Calculated properties

With TASK, we obtain for ZrTiZn in I4mm a DOS within ~0.2 eV of EF of 0.813 states/eV per atom and a Fermi velocity averaged over the Fermi surface of 3.275 10⁵ m/s. Calculations on TaRh2Ni in P4/mmm with OFR2 yield a DOS within ~0.2 eV of EF of 0.846 states/eV per atom and a Fermi velocity averaged over the Fermi surface of 2.712 10⁵ m/s. Calculations on Nb2 O5 in C2/m, no. 12 (+1.6% strain applied along the [100] axis) with GGA-PBEsol yield a lowest zone-centre optic mode frequency (negative when imaginary) of 84.17 cm⁻¹, a mean high-frequency relative permittivity of 4.237 and a zero-frequency electronic refractive index (directional average) of 2.058. In the lab, unstrained Nb2 O5 (B, C2/c) shows a refractive index of 2.64 (at 632.8 nm). Calculations on ordered In₀.₅Al₀.₅Pb in P4/mmm, no. 123 with r²SCAN yield a ρ of 8.523 g/cm3, a mean nearest-neighbor separation of 3.227 Å, an a-axis length of 3.536 Å, a unit-cell edge length c of 8.667 Å and an average distance from the Pb site to its 13 nearest neighbors of 3.420 Å. With GGA-PBEsol, we obtain for C15 TaV₂ in Fd3̄m, no. 227 (-2% strain applied along the [110] axis) (remark: without LO-TO splitting) a top zone-centre optical mode of 375 cm⁻¹. With BLYP, we obtain for Ta3W5 in Pmm2 a DOS within ~0.2 eV of EF of 0.810 states/eV per atom. With HSE, we obtain for Ag1 I6 K2 Y1 in R3, no. 146 a calculated energy band gap of 3.6 eV. With DFT-LDA, we obtain for La1 Sc4 in I4/mmm, no. 139 (+1.2% strain applied along the [001] axis) a DOS within ~0.2 eV of EF of 1.863 states/eV per atom. Calculations on I3 Li7 O2 in I4/mmm, no. 139 with HSE yield a calculated Eg (direct) of 5.598 eV. Calculations on Ba2 Br2 O2 Zn1 in C2/m, no. 12 with r²SCAN yield an a-axis length of 11.83 Å, a lattice parameter b of 4.251 Å, a unit-cell edge length c of 8.203 Å, a ρ of 5.036 g/cm3, a mean nearest-neighbor separation of 2.448 Å and a conventional unit-cell parameter β of 121.8 degrees. Calculations on CeMg2Si2-type BaPd₂As₂ with HSE yield a DOS within ~0.2 eV of EF of 0.199 states/eV per atom. With revTPSS, we obtain for Al1 K1 S2 in I4̄m2, no. 119 an electron effective mass of 0.42 m0. With GGA-PBEsol, we obtain for VAl in Cmcm a ρ of 4.603 g/cm3, a mean nearest-neighbor separation of 2.535 Å, an a-axis length of 2.668 Å, a lattice parameter b of 10.05 Å, a unit-cell edge length c of 4.192 Å and an average distance from the Al site to its 2 nearest neighbors of 2.540 Å. Calculations on In1 Pt2 Y1 in Fm3̄m, no. 225 with SCAN yield a DOS within ~0.2 eV of EF of 0.416 states/eV per atom and a Fermi velocity averaged over the Fermi surface of 9.181 10⁵ m/s. Calculations on Ir1 Ti1 in Cmcm, no. 63 with OFR2 yield a formation energy per atom of -0.9 eV atom⁻¹. With HSE03, we obtain for ordered LaAl₀.₅Ga₀.₅ in Pm, no. 6 a DOS within ~0.4 eV of EF of 0.895 states/eV per atom and a highest Gamma-point phonon wavenumber of the calculated cell of 272.4 cm⁻¹. With HSE, we obtain for ordered Sr₀.₅Ca₀.₅Se₂ in P2/c, no. 13 a calculated energy band gap of 1.9 eV. With DFT-LDA, we obtain for AgSn2 in Fm-3m a volume of 24 Å³ per atom. With DFT-LDA, we obtain for Bi1 K2 S4 Y1 in P2/m, no. 10 a formation energy per atom of -1.6 eV atom⁻¹. With GGA-PBEsol, we obtain for F6 Mn1 Ti1 in Fm3̄m, no. 225 (-2% strain applied along the [111] axis) a volume of 15 Å³ per atom. With DSH+SOC, we obtain for Cd4Se3S in Amm2 a calculated energy band gap of 2.1 eV. With HSE, we obtain for Na3SbS4 in P-43m an electron effective mass of 0.41 m0. Calculations on Sr2Cr3As2O2 in I-4m2 (-2% biaxial strain in the (001) plane) with r²SCAN yield an εzz (z normal to the (001) plane) of 2.575 %. Calculations on Al3 Pd2 Ru1 Zr3 in P6̄2m, no. 189 with optB88-vdW yield a DOS within ~0.2 eV of EF of 0.819 states/eV per atom.